Simulation summary

Formula & Symmetry & Functional & Shear elastic modulus [GPa] & Elastic modulus (E) [GPa] & experimental value \\
\hline
BaAl2SeI6 & P1 & r2SCAN+rVV10 & 5 & 12.5 & - \\
nickel aluminum boride Ni$_{4}$AlB$_{4}$ & Immm & DFT-r2SCAN & 105.2 & 274 & - \\
lithium uranium niobium oxide LiUNbO$_{6}$ & P2$_{1}$/c & DFT-r2SCAN & 55 & 140 & - \\
Yb$_{2}$OF$_{2}$ & P$\bar{3}$m1 & DFT-r2SCAN & 42.3 & 111 & - \\
Pb2HgO3 & C2/c & r2SCAN+rVV10 & 13.5 & 35.3 & - \\
Th$_{4}$Si$_{3}$Te$_{2}$ & P$\bar{3}$m1 & DFT-r2SCAN & 41 & 105 & - \\
gadolinium nickel boride GdNi$_{3}$B$_{2}$ & P6/mmm & DFT-r2SCAN & 88.7 & 231 & - \\
YbAg$_{2}$ intermetallic & Imma & DFT-r2SCAN & 20 & 54 & - \\
zirconium oxide ZrO$_{2}$ & Pbcn & DFT-r2SCAN & 63 & 164 & ZrO2 (monoclinic, P21/c): shear modulus = 97 GPa (polycrystal, extrapolated to zero porosity); ZrO2 (phase not stated): Young's modulus = 190 GPa (298 K) \\
AlZrF7 & Cmme & DFT-r2SCAN & 64.3 & 156 & - \\
lanthanum titanium oxide La$_{4}$Ti$_{3}$O$_{12}$ & R$\bar{3}$ & DFT-r2SCAN & 78 & 202 & - \\
sodium aluminum silicide NaAlSi$_{3}$ & I4mm & DFT-PBEsol & 14 & 40 & - \\